clean β-Ga2O3(010) surface, Ga atom (in C2H6Ga; bonded to 2 C, and to 2 O of the surface) of reacted GaMe3 (split into C2H6Ga (on O) and CH3 (on Ga)), at a coverage of 0.73/nm²; r2SCAN ΔSCF on r2SCAN+rVV10 geometries (remark: its lab check passed, but had no case like this; the surface is metastable, as it has a lower form; other products may be lower); ΔBE(Ga 2p3/2) vs. the substrate peak -0.20 eV; initial-state part of BE(Ga 2p3/2) − BE(substrate Ga 2p3/2) 0.01 eV; ΔBE_final(Ga 2p3/2) vs. substrate peak -0.21 eV
GaN(10-10) with coadsorbed NH2 and H, one on each first-layer Ga and N atom, respectively, Ga atom (in CH5GaN; bonded to N and C, and to 2 N of the surface) of the adsorbed product of the step N-GaMe2* + NH3 → N-GaMe(NH2)* + CH4 (earlier: GaMe3 binds at N-H and loses Me as CH4), at a coverage of 1.01/nm²; r2SCAN ΔSCF on r2SCAN+rVV10 geometries (remark: not checked against measurements; the product may have lower forms); Ga 2p3/2 core-level shift with respect to Ga bound to 3 C in gaseous Ga(CH3)3 -2.07 eV; initial-state part of the Ga 2p3/2 shift relative to Ga bonded to 3 C in gaseous GaMe3 -0.68 eV; ΔE_FS, final-state Ga 2p3/2 shift relative to Ga with 3 C neighbors in free Ga(CH3)3 -1.39 eV